DFT results

We ran r2SCAN meta-GGA on Cs2BiCuI6 [R3m] and found that its ρ is 4.70 g/cm^3, its energy relative to competing phases is 27 meV atom⁻¹ and its atomization energy per atom is 2.49 eV/atom.

We ran r2SCAN meta-GGA on trigonal Ag3CsS2 [P-3m1] and found that its ρ is 4.59 g/cm^3, its energy relative to competing phases is -35 meV atom⁻¹ and its atomization energy per atom is 3.07 eV/atom.

We ran r2SCAN+rVV10 on KNaCoO3 [P21] and found that its ρ is 2.98 g/cm^3, its energy relative to competing phases is 49 meV atom⁻¹ and its atomization energy per atom is 4.07 eV/atom.

When Ti2MoCo9 [R3m] is calculated with r2SCAN meta-GGA, the ρ is 8.68 g/cm^3, the energy relative to competing phases is 91 meV atom⁻¹, the atomization energy per atom is 4.84 eV/atom and the N(E_F) is 0.73 per eV per atom.

We ran r2SCAN meta-GGA on CaCu4Mn3O12 [Im-3] and found that its ρ is 5.60 g/cm^3, its energy relative to competing phases is 204 meV atom⁻¹, its atomization energy per atom is 4.45 eV/atom and its N(E_F) is 0.47 per eV per atom.

When triclinic S2O3Cl4 [P-1] (no spin) is calculated with r2SCAN+D4, the ρ is 2.10 g/cm^3.

When trigonal MnMg2PBr3 [P3m1] is calculated with r2SCAN+rVV10, the ρ is 3.79 g/cm^3 and the atomization energy per atom is 3.47 eV/atom.

We ran r2SCAN+U on triclinic Co5Na2O10 [P1] and found that its ρ is 4.36 g/cm^3 and its energy relative to competing phases is 31 meV atom⁻¹.

We ran PBE+D3 on tetragonal SbBr2F [I-4] and found that its ρ is 3.79 g/cm^3.

We ran r2SCAN meta-GGA on tetragonal Cd2MgLi3P3 [I-4m2] and found that its ρ is 3.62 g/cm^3, its energy relative to competing phases is 1 meV atom⁻¹ and its atomization energy per atom is 2.76 eV/atom.

We ran r2SCAN meta-GGA on Hf9Ir3AlSi [P63/mmc] and found that its ρ is 14.00 g/cm^3, its energy relative to competing phases is 113 meV atom⁻¹, its atomization energy per atom is 6.85 eV/atom and its N(E_F) is 0.71 per eV per atom.

When hexagonal Ta5BAs3 [P63/mcm] is calculated with DFT (PBE), the ρ is 13.47 g/cm^3, the energy relative to competing phases is 213 meV atom⁻¹, the atomization energy per atom is 6.57 eV/atom and the N(E_F) is 0.47 per eV per atom.

We ran r2SCAN meta-GGA on cubic Ir2ScLiH6 [Fm-3m] and found that its ρ is 8.54 g/cm^3, its atomization energy per atom is 3.78 eV/atom and its N(E_F) is 0.19 per eV per atom.

We ran r2SCAN meta-GGA on D022 Al3V and found that its ρ is 3.79 g/cm^3, its energy relative to competing phases is -109 meV atom⁻¹, its atomization energy per atom is 4.20 eV/atom and its N(E_F) is 0.17 per eV per atom.

We ran r2SCAN+U on orthorhombic WIBr2 [Cmcm] and found that its ρ is 5.46 g/cm^3.

We ran DFT (PBE) on tetragonal Be2Os [I4/mmm] and found that its ρ is 11.21 g/cm^3, its energy relative to competing phases is 161 meV atom⁻¹, its atomization energy per atom is 5.39 eV/atom and its N(E_F) is 0.56 per eV per atom.

We ran r2SCAN meta-GGA on triclinic FeNi2NaO6 [P-1] and found that its ρ is 4.26 g/cm^3, its energy relative to competing phases is 72 meV atom⁻¹ and its atomization energy per atom is 4.45 eV/atom.

We ran r2SCAN meta-GGA on trigonal Mo2InTlO8 [P-3m1] and found that its ρ is 4.80 g/cm^3, its energy relative to competing phases is 13 meV atom⁻¹ and its atomization energy per atom is 5.15 eV/atom.

When rhombohedral Be2ZnN2 [R-3m] is calculated with DFT (PBEsol), the ρ is 4.51 g/cm^3.

We ran r2SCAN meta-GGA on orthorhombic LaSbTe [Pnma] and found that its ρ is 6.75 g/cm^3, its energy relative to competing phases is -90 meV atom⁻¹, its atomization energy per atom is 4.40 eV/atom and its N(E_F) is 0.03 per eV per atom.

When cubic SnCdSr2 [Fm-3m] is calculated with r2SCAN meta-GGA, the ρ is 5.13 g/cm^3, the energy relative to competing phases is 18 meV atom⁻¹, the atomization energy per atom is 2.59 eV/atom and the N(E_F) is 0.09 per eV per atom.

When orthorhombic Ga2Pt5Fe [Cmmm] is calculated with r2SCAN meta-GGA, the ρ is 16.55 g/cm^3, the energy relative to competing phases is 17 meV atom⁻¹, the atomization energy per atom is 5.34 eV/atom and the N(E_F) is 0.27 per eV per atom.

Measurements on CsI (CsCl type, Pm-3m) find a density of 4.51 g/cm³. Measurements on CsI (Pm-3m) find a cohesive energy of 2.7 eV per atom (from formation heats). We ran DFT (PBE) on hexagonal CsI [P63/mmc] and found that its ρ is 2.88 g/cm^3 and its atomization energy per atom is 2.55 eV/atom.

When tetragonal SnTlLiTe2 [P4/nmm] is calculated with r2SCAN+rVV10, the ρ is 6.35 g/cm^3, the energy relative to competing phases is 62 meV atom⁻¹ and the atomization energy per atom is 3.00 eV/atom.

When orthorhombic FeCsO2 [Cmce] is calculated with DFT (PBE), the ρ is 4.53 g/cm^3, the energy relative to competing phases is -142 meV atom⁻¹ and the atomization energy per atom is 4.47 eV/atom.

We ran DFT (PBE) on monoclinic ordered Hf0.5Ti0.5NiSi [P21/m] and found that its ρ is 7.92 g/cm^3, its atomization energy per atom is 5.92 eV/atom and its N(E_F) is 0.15 per eV per atom.

In the lab, LiBH4 (Pnma) shows a density of 660 kg/m³, or 0.66 g/cm³ (298 K). We ran r2SCAN meta-GGA on orthorhombic LiBH4 [Ama2] and found that its ρ is 0.72 g/cm^3, its energy relative to competing phases is 20 meV atom⁻¹ and its atomization energy per atom is 3.20 eV/atom.

When hexagonal PbAgY [P-62m] is calculated with r2SCAN meta-GGA, the ρ is 9.09 g/cm^3, the energy relative to competing phases is 20 meV atom⁻¹, the atomization energy per atom is 3.77 eV/atom and the N(E_F) is 0.13 per eV per atom.

When monoclinic OsLuPb2O6 [P21/c] is calculated with r2SCAN meta-GGA, the ρ is 10.62 g/cm^3, the energy relative to competing phases is 19 meV atom⁻¹ and the atomization energy per atom is 5.39 eV/atom.

We ran r2SCAN meta-GGA on cubic Os8Ni8Ta6Si7 [Fm-3m] (no spin) and found that its ρ is 13.82 g/cm^3, its atomization energy per atom is 6.65 eV/atom and its N(E_F) is 1.21 per eV per atom.

We ran vdW-DF-cx on tetragonal Ca2BrClF2 [P4mm] and found that its ρ is 3.56 g/cm^3 and its energy relative to competing phases is 6 meV atom⁻¹.

When tetragonal VO5As [P4/n] is calculated with r2SCAN meta-GGA, the ρ is 3.97 g/cm^3, the energy relative to competing phases is 11 meV atom⁻¹ and the atomization energy per atom is 4.96 eV/atom.